Simulation summary

With DFT (r2SCAN), we obtain for Ni3Pt in Pnma a logarithmic volume derivative of the magnetic moment of 1.00 and a modulus of hydrostatic compression of 208 GPa. With DFT (r2SCAN), we obtain for Fe5Al in P4/mmm a logarithmic volume derivative of the magnetic moment of 0.66 and a modulus of hydrostatic compression of 157 GPa. Calculations on Mn2Co3Ga in P-3m1 with DFT (r2SCAN) yield a logarithmic volume derivative of the magnetic moment of 0.85 and a modulus of hydrostatic compression of 176 GPa. With DFT (r2SCAN), we obtain for V3ZnC2 in P63/mmc a logarithmic volume derivative of the magnetic moment of 24.0 and a modulus of hydrostatic compression of 192 GPa.